crystal & space group & case & functional & D(E) averaged from about 0.2 eV below to about 0.2 eV above E$_F$ [states/eV per atom] \\
\hline
HfFeB$_4$ & Cmmm & (110) surface plane, film 11.1 angstroms in thickness & DFT-r2SCAN & 0.430 \\